Relaxed structures from a DFT study of the ligand transfer F* + SiCl(CH3)3 → Cl* + SiF(CH3)3, which hands Cl to a top Hf atom (originally bonded to 6 F) on amorphous HfF4

They can include metastable forms and reference structures, such as a clean host or a free molecule. Learned potentials proposed many of the starting structures, and made any amorphous part.

A slab (C3ClF84H9Hf21Si), relaxed in r2SCAN+rVV10 with the first 41 atoms held:
119
Lattice="11.8 0 0 0 11.8 0 0 0 27.5" pbc="T T F"
F 5.717 9.584 6
F 1.492 7.548 6.907
F 9.397 2.659 7.144
F 1.214 11.111 7.293
F 5.964 4.958 7.647
F 2.848 3.16 7.697
F 9.274 11.02 7.718
F 5.382 11.571 7.737
F 3.58 6.214 7.822
F 3.494 8.928 7.803
Hf 5.394 9.531 7.841
F 5.854 7.575 8.051
F 11.416 1.073 8.326
F 5.754 2.096 8.572
F 0.294 3.442 8.555
F 7.288 9.639 8.612
F 8.407 6.707 8.658
Hf 2.073 7.484 8.687
Hf 10.201 2.698 8.822
F 10.072 4.825 8.817
F 11.653 7.276 8.796
F 3.118 0.094 8.944
F 1.584 5.478 9.087
Hf 5.205 5.897 9.073
Hf 1.021 11.507 9.11
F 1.482 9.423 9.271
Hf 2.189 3.504 9.42
Hf 8.826 10.73 9.517
Hf 5.036 0.693 9.615
F 9.318 0.978 9.594
F 9.474 8.8 9.646
Hf 9.971 6.732 9.745
F 4.931 10.3 9.732
F 11.016 10.793 9.744
F 8.427 3.249 9.844
F 3.878 7.447 9.807
F 1.375 1.622 9.867
F 7.02 11.754 9.894
F 3.743 4.77 10.005
F 3.712 2.307 10.123
F 6.196 4.356 10.172
F 6.252 6.877 10.531
F 10.857 2.752 10.872
F 1.638 7.35 10.859
F 10.899 5.315 10.996
F 1.714 11.209 11.122
F 6.037 1.948 11.17
F 1.309 3.761 11.3
F 8.679 6.671 11.334
F 11.058 7.742 11.262
F 7.393 8.971 11.436
F 4.142 0.235 11.481
Hf 7.352 3.433 11.561
F 9.024 11.059 11.594
F 8.415 1.674 12.033
F 11.304 0.353 12.128
F 9.157 4.1 12.239
F 6.879 5.229 12.408
Hf 6.995 7.361 12.419
Hf 11.367 3.969 12.476
F 2.263 9.21 12.496
F 0.712 5.677 12.742
Hf 0.778 7.729 12.655
F 5.038 7.092 12.808
Hf 2.866 11.126 12.783
F 11.5 9.499 12.853
F 4.624 10.077 12.853
Hf 9.684 0.492 13.117
F 2.38 1.321 13.084
F 4.094 4.451 13.335
F 10.557 2.358 13.444
F 6.795 2.985 13.514
F 2.534 6.934 13.537
F 1.161 3.376 13.748
F 10.866 7.171 13.695
F 4.641 1.519 13.806
F 8.357 7.003 13.88
F 6.693 8.849 13.877
F 6.567 11.568 13.937
F 9.442 10.455 14.036
F 1.26 11.007 14.064
F 10.629 4.811 14.179
Hf 3.104 2.874 14.342
F 8.396 1.25 14.625
Hf 4.091 6.266 14.669
F 0.93 8.494 14.683
F 10.937 0.259 14.794
F 3.587 11.026 14.768
F 5.981 5.987 14.859
F 4.282 8.416 14.873
Hf 11.378 10.036 14.914
Hf 5.432 10.099 14.875
Hf 6.403 1.67 15.048
F 2.815 4.682 15.298
Hf 9.81 6.392 15.325
F 4.934 3.09 15.493
F 10.149 8.54 15.579
F 8.609 4.947 15.675
F 2.531 1.942 15.863
F 5.525 0.13 16.046
F 11.276 6.107 16.479
F 3.833 6.594 16.512
F 6.237 9.471 16.461
F 7.124 2.253 16.684
F 0.137 10.34 16.682
H 6.368 4.707 17.03
Cl 8.438 7.3 17.409
H 9.243 3.844 17.787
C 6.247 5.041 18.059
H 5.477 5.812 18.089
H 5.907 4.186 18.65
C 9.237 4.431 18.705
Si 7.852 5.654 18.717
H 10.209 4.912 18.826
H 9.096 3.742 19.543
C 7.698 6.547 20.335
H 6.961 7.349 20.274
H 8.65 6.975 20.652
H 7.368 5.846 21.106

A slab (C3ClF84H9Hf21Si), relaxed in r2SCAN+rVV10 with the first 41 atoms held:
119
Lattice="11.8 0 0 0 11.8 0 0 0 27.5" pbc="T T F"
F 5.717 9.584 6
F 1.492 7.548 6.907
F 9.397 2.659 7.144
F 1.214 11.111 7.293
F 5.964 4.958 7.647
F 2.848 3.16 7.697
F 9.274 11.02 7.718
F 5.382 11.571 7.737
F 3.58 6.214 7.822
F 3.494 8.928 7.803
Hf 5.394 9.531 7.841
F 5.854 7.575 8.051
F 11.416 1.073 8.326
F 5.754 2.096 8.572
F 0.294 3.442 8.555
F 7.288 9.639 8.612
F 8.407 6.707 8.658
Hf 2.073 7.484 8.687
Hf 10.201 2.698 8.822
F 10.072 4.825 8.817
F 11.653 7.276 8.796
F 3.118 0.094 8.944
F 1.584 5.478 9.087
Hf 5.205 5.897 9.073
Hf 1.021 11.507 9.11
F 1.482 9.423 9.271
Hf 2.189 3.504 9.42
Hf 8.826 10.73 9.517
Hf 5.036 0.693 9.615
F 9.318 0.978 9.594
F 9.474 8.8 9.646
Hf 9.971 6.732 9.745
F 4.931 10.3 9.732
F 11.016 10.793 9.744
F 8.427 3.249 9.844
F 3.878 7.447 9.807
F 1.375 1.622 9.867
F 7.02 11.754 9.894
F 3.743 4.77 10.005
F 3.712 2.307 10.123
F 6.196 4.356 10.172
F 6.257 6.866 10.534
F 10.855 2.752 10.872
F 1.647 7.366 10.86
F 10.878 5.301 10.994
F 1.71 11.21 11.119
F 6.035 1.94 11.172
F 1.31 3.739 11.302
F 8.652 6.678 11.314
F 11.057 7.717 11.294
F 4.139 0.244 11.477
F 7.336 8.961 11.536
Hf 7.359 3.419 11.551
F 9.021 11.049 11.595
F 8.423 1.664 12.026
F 11.303 0.346 12.117
F 9.161 4.089 12.263
F 6.89 5.208 12.373
Hf 11.369 3.974 12.475
Hf 6.949 7.326 12.478
F 2.283 9.22 12.501
F 4.909 7.182 12.647
F 0.729 5.678 12.685
Hf 0.802 7.742 12.66
Hf 2.856 11.154 12.777
F 11.501 9.487 12.861
F 4.613 10.115 12.881
Hf 9.691 0.487 13.115
F 2.397 1.364 13.073
F 4.212 4.482 13.306
F 10.583 2.352 13.438
F 6.798 2.977 13.507
F 2.512 6.912 13.599
F 4.641 1.526 13.811
F 1.189 3.409 13.754
F 8.495 7.149 13.795
F 10.988 7.146 13.787
F 6.632 8.849 13.971
F 9.458 10.453 14.041
F 1.23 11.069 14.015
F 6.569 11.547 14.003
F 10.668 4.809 14.21
Hf 3.129 2.916 14.33
F 6.183 6.306 14.444
Hf 4.2 6.289 14.527
F 8.399 1.261 14.61
F 0.998 8.568 14.685
F 10.925 0.276 14.805
F 3.521 11.018 14.782
F 4.206 8.393 14.868
Hf 5.361 10.11 14.914
Hf 11.401 10.057 14.923
Hf 6.409 1.663 15.047
F 2.863 4.762 15.22
Hf 9.774 6.392 15.304
F 4.969 3.134 15.469
F 8.523 4.973 15.538
F 10.228 8.546 15.603
F 2.556 1.998 15.851
F 5.45 0.169 16.041
F 4.41 6.354 16.409
F 5.917 9.505 16.611
F 7.12 2.167 16.708
F 11.01 6.088 16.699
F 0.187 10.394 16.677
Cl 8.072 7.525 16.99
H 6.069 4.855 17.495
H 7.676 4.198 17.827
C 6.862 4.789 18.241
H 5.254 7.592 18.632
Si 7.42 6.46 18.764
H 6.464 4.255 19.109
H 9.753 5.922 19.339
C 6.062 7.56 19.364
H 6.41 8.578 19.54
C 8.931 6.442 19.834
H 9.263 7.453 20.077
H 5.66 7.167 20.302
H 8.716 5.921 20.771

A slab (C3ClF84H9Hf21Si), relaxed in r2SCAN+rVV10 with the first 41 atoms held:
119
Lattice="11.8 0 0 0 11.8 0 0 0 27.5" pbc="T T F"
F 5.717 9.584 6
F 1.492 7.548 6.907
F 9.397 2.659 7.144
F 1.214 11.111 7.293
F 5.964 4.958 7.647
F 2.848 3.16 7.697
F 9.274 11.02 7.718
F 5.382 11.571 7.737
F 3.58 6.214 7.822
F 3.494 8.928 7.803
Hf 5.394 9.531 7.841
F 5.854 7.575 8.051
F 11.416 1.073 8.326
F 5.754 2.096 8.572
F 0.294 3.442 8.555
F 7.288 9.639 8.612
F 8.407 6.707 8.658
Hf 2.073 7.484 8.687
Hf 10.201 2.698 8.822
F 10.072 4.825 8.817
F 11.653 7.276 8.796
F 3.118 0.094 8.944
F 1.584 5.478 9.087
Hf 5.205 5.897 9.073
Hf 1.021 11.507 9.11
F 1.482 9.423 9.271
Hf 2.189 3.504 9.42
Hf 8.826 10.73 9.517
Hf 5.036 0.693 9.615
F 9.318 0.978 9.594
F 9.474 8.8 9.646
Hf 9.971 6.732 9.745
F 4.931 10.3 9.732
F 11.016 10.793 9.744
F 8.427 3.249 9.844
F 3.878 7.447 9.807
F 1.375 1.622 9.867
F 7.02 11.754 9.894
F 3.743 4.77 10.005
F 3.712 2.307 10.123
F 6.196 4.356 10.172
F 6.24 6.871 10.548
F 10.841 2.77 10.882
F 1.637 7.354 10.863
F 10.887 5.324 10.993
F 1.747 11.194 11.121
F 6.018 1.928 11.159
F 1.275 3.812 11.292
F 8.669 6.63 11.319
F 11.054 7.745 11.285
F 4.185 0.211 11.462
F 7.416 8.935 11.483
Hf 7.332 3.407 11.554
F 9.028 11.054 11.598
F 8.396 1.653 12.029
F 11.29 0.407 12.127
F 9.122 4.092 12.223
F 6.843 5.175 12.417
Hf 7.013 7.306 12.432
Hf 11.316 4.001 12.492
F 2.334 9.212 12.494
Hf 0.805 7.765 12.658
F 0.637 5.719 12.798
F 11.598 9.569 12.822
Hf 2.93 11.128 12.777
F 2.368 1.36 12.9
F 5.072 7.006 12.863
F 4.695 10.065 12.852
Hf 9.675 0.499 13.122
F 4.028 4.366 13.266
F 10.487 2.397 13.47
F 6.721 2.895 13.493
F 2.538 6.896 13.523
F 1.091 3.346 13.732
F 10.862 7.354 13.744
F 4.558 1.298 13.793
F 8.365 6.774 13.858
F 6.742 8.738 13.93
F 9.527 10.447 14.028
F 1.287 11.142 13.998
F 6.609 11.456 13.989
F 10.498 4.925 14.137
Hf 3.053 2.792 14.254
F 8.36 1.234 14.635
Hf 4.064 6.157 14.682
F 1.032 8.576 14.662
F 10.933 0.322 14.805
F 3.532 10.807 14.775
F 5.913 5.732 14.925
F 4.326 8.284 14.898
Hf 5.43 9.982 14.905
Hf 11.485 10.117 14.903
Hf 6.331 1.546 15.015
F 2.767 4.568 15.261
F 4.859 2.973 15.395
Hf 9.846 6.583 15.392
F 2.478 1.76 15.714
F 10.329 8.659 15.714
F 5.415 0.023 16.013
H 11.603 2.461 16.001
Cl 8.863 4.314 16.414
F 11.389 6.265 16.447
H 0.497 4.017 16.517
F 3.725 6.485 16.506
F 8.467 7.168 16.542
F 6.25 9.416 16.497
F 0.33 10.521 16.621
F 6.938 2.06 16.713
C 0.016 3.102 16.858
H 0.724 2.563 17.493
H 9.301 1.198 17.552
Si 10.285 3.441 17.823
C 9.451 1.889 18.382
H 8.484 2.077 18.847
H 10.966 5.599 18.797
H 10.1 1.399 19.114
C 10.46 4.704 19.16
H 9.492 4.988 19.574
H 11.062 4.281 19.969

A slab (C3ClF84H9Hf21Si), relaxed in r2SCAN+rVV10 with the first 41 atoms held:
119
Lattice="11.8 0 0 0 11.8 0 0 0 27.5" pbc="T T F"
F 5.717 9.584 6
F 1.492 7.548 6.907
F 9.397 2.659 7.144
F 1.214 11.111 7.293
F 5.964 4.958 7.647
F 2.848 3.16 7.697
F 9.274 11.02 7.718
F 5.382 11.571 7.737
F 3.58 6.214 7.822
F 3.494 8.928 7.803
Hf 5.394 9.531 7.841
F 5.854 7.575 8.051
F 11.416 1.073 8.326
F 5.754 2.096 8.572
F 0.294 3.442 8.555
F 7.288 9.639 8.612
F 8.407 6.707 8.658
Hf 2.073 7.484 8.687
Hf 10.201 2.698 8.822
F 10.072 4.825 8.817
F 11.653 7.276 8.796
F 3.118 0.094 8.944
F 1.584 5.478 9.087
Hf 5.205 5.897 9.073
Hf 1.021 11.507 9.11
F 1.482 9.423 9.271
Hf 2.189 3.504 9.42
Hf 8.826 10.73 9.517
Hf 5.036 0.693 9.615
F 9.318 0.978 9.594
F 9.474 8.8 9.646
Hf 9.971 6.732 9.745
F 4.931 10.3 9.732
F 11.016 10.793 9.744
F 8.427 3.249 9.844
F 3.878 7.447 9.807
F 1.375 1.622 9.867
F 7.02 11.754 9.894
F 3.743 4.77 10.005
F 3.712 2.307 10.123
F 6.196 4.356 10.172
F 6.272 6.845 10.541
F 10.869 2.785 10.864
F 1.645 7.319 10.874
F 10.928 5.348 11.003
F 1.728 11.219 11.12
F 6.025 1.932 11.173
F 11.086 7.816 11.224
F 1.302 3.801 11.31
F 8.688 6.657 11.342
F 4.162 0.231 11.482
Hf 7.35 3.402 11.538
F 7.385 8.903 11.55
F 9.021 11.029 11.593
F 11.283 0.413 12.037
F 8.415 1.651 12.023
F 9.157 4.098 12.202
F 6.874 5.175 12.38
Hf 11.345 3.983 12.476
Hf 6.97 7.278 12.503
F 2.266 9.221 12.478
Hf 0.766 7.778 12.644
F 4.939 7.171 12.659
F 0.637 5.699 12.845
Hf 2.883 11.133 12.784
F 11.497 9.563 12.931
F 4.624 10.062 12.871
Hf 9.704 0.468 13.097
F 2.389 1.348 13.054
F 4.173 4.452 13.297
F 10.523 2.379 13.434
F 6.814 2.974 13.511
F 2.514 6.942 13.538
F 10.808 7.259 13.585
F 1.117 3.369 13.748
F 4.636 1.525 13.787
F 8.435 6.913 13.9
F 6.689 8.802 13.949
F 6.541 11.546 13.945
F 1.293 11.02 14.037
F 9.463 10.479 14.059
F 10.443 4.801 14.21
Hf 3.093 2.893 14.318
F 6.115 6.216 14.488
Hf 4.145 6.272 14.531
F 8.391 1.217 14.612
F 11.046 0.311 14.696
F 0.895 8.476 14.677
F 3.608 11.043 14.776
F 4.244 8.397 14.883
Hf 5.427 10.073 14.898
Hf 6.39 1.655 15.024
Hf 11.421 10.098 15.019
F 2.787 4.734 15.177
Hf 9.991 6.474 15.301
F 4.909 3.092 15.469
F 10.235 8.475 15.694
F 2.491 1.964 15.827
F 5.546 0.134 16.069
F 11.612 6.171 16.213
F 4.238 6.363 16.407
F 6.198 9.464 16.508
F 0.697 10.357 16.55
F 7.137 2.324 16.617
F 9.967 10.777 16.612
Cl 8.414 5.738 16.846
H 9.825 1.974 16.886
H 11.501 1.513 17.248
C 10.479 1.524 17.634
H 7.475 0.25 17.906
Si 9.91 11.624 18.074
H 10.461 2.169 18.516
H 7.81 10.447 18.576
C 8.137 11.49 18.566
H 0.268 10.786 18.938
C 11.023 10.716 19.235
H 10.752 9.66 19.294
H 8.003 0.093 19.573
H 10.92 11.137 20.239

A slab (C3ClF84H9Hf21Si), relaxed in r2SCAN+rVV10 with the first 41 atoms held:
119
Lattice="11.8 0 0 0 11.8 0 0 0 27.5" pbc="T T F"
F 5.717 9.584 6
F 1.492 7.548 6.907
F 9.397 2.659 7.144
F 1.214 11.111 7.293
F 5.964 4.958 7.647
F 2.848 3.16 7.697
F 9.274 11.02 7.718
F 5.382 11.571 7.737
F 3.58 6.214 7.822
F 3.494 8.928 7.803
Hf 5.394 9.531 7.841
F 5.854 7.575 8.051
F 11.416 1.073 8.326
F 5.754 2.096 8.572
F 0.294 3.442 8.555
F 7.288 9.639 8.612
F 8.407 6.707 8.658
Hf 2.073 7.484 8.687
Hf 10.201 2.698 8.822
F 10.072 4.825 8.817
F 11.653 7.276 8.796
F 3.118 0.094 8.944
F 1.584 5.478 9.087
Hf 5.205 5.897 9.073
Hf 1.021 11.507 9.11
F 1.482 9.423 9.271
Hf 2.189 3.504 9.42
Hf 8.826 10.73 9.517
Hf 5.036 0.693 9.615
F 9.318 0.978 9.594
F 9.474 8.8 9.646
Hf 9.971 6.732 9.745
F 4.931 10.3 9.732
F 11.016 10.793 9.744
F 8.427 3.249 9.844
F 3.878 7.447 9.807
F 1.375 1.622 9.867
F 7.02 11.754 9.894
F 3.743 4.77 10.005
F 3.712 2.307 10.123
F 6.196 4.356 10.172
F 6.273 6.845 10.539
F 10.87 2.787 10.864
F 1.646 7.319 10.873
F 10.929 5.349 11.003
F 1.727 11.219 11.123
F 6.025 1.932 11.173
F 11.086 7.816 11.223
F 1.303 3.803 11.309
F 8.687 6.656 11.341
F 4.16 0.231 11.483
Hf 7.35 3.402 11.539
F 7.386 8.903 11.545
F 9.021 11.033 11.59
F 11.285 0.415 12.036
F 8.418 1.654 12.019
F 9.158 4.1 12.203
F 6.873 5.175 12.381
Hf 11.348 3.983 12.476
Hf 6.97 7.279 12.499
F 2.266 9.221 12.479
Hf 0.766 7.778 12.642
F 4.937 7.172 12.653
F 0.637 5.701 12.847
Hf 2.882 11.133 12.787
F 11.502 9.566 12.923
F 4.623 10.062 12.87
Hf 9.705 0.472 13.096
F 2.39 1.344 13.064
F 4.179 4.454 13.299
F 10.526 2.381 13.433
F 6.818 2.971 13.513
F 2.514 6.942 13.537
F 10.805 7.262 13.581
F 1.124 3.371 13.746
F 4.64 1.527 13.791
F 8.436 6.912 13.895
F 6.693 8.805 13.942
F 6.541 11.546 13.938
F 9.465 10.476 14.045
F 1.301 11.009 14.06
F 10.447 4.802 14.214
Hf 3.1 2.893 14.322
F 6.118 6.235 14.482
Hf 4.147 6.275 14.528
F 8.393 1.215 14.607
F 11.051 0.31 14.691
F 0.888 8.472 14.674
F 3.616 11.049 14.777
F 4.243 8.401 14.878
Hf 5.432 10.074 14.892
Hf 6.397 1.653 15.031
Hf 11.412 10.098 15.01
F 2.792 4.737 15.178
Hf 9.989 6.476 15.297
F 4.916 3.093 15.472
F 10.219 8.479 15.685
F 2.504 1.966 15.833
F 5.563 0.123 16.072
F 11.605 6.189 16.222
F 4.246 6.367 16.404
F 6.201 9.446 16.5
F 7.143 2.331 16.619
F 0.645 10.292 16.583
F 9.927 10.809 16.57
Cl 8.406 5.763 16.848
H 10.787 1.457 18.033
H 7.848 0.598 18.143
H 7.43 10.673 18.189
Si 9.872 10.993 18.247
H 0.278 0.291 18.364
C 11.051 0.565 18.607
H 9.634 8.572 18.603
H 11.345 9.041 18.593
C 8.111 11.432 18.578
C 10.347 9.338 18.917
H 11.009 0.835 19.665
H 7.946 11.503 19.656
H 10.342 9.358 20.009
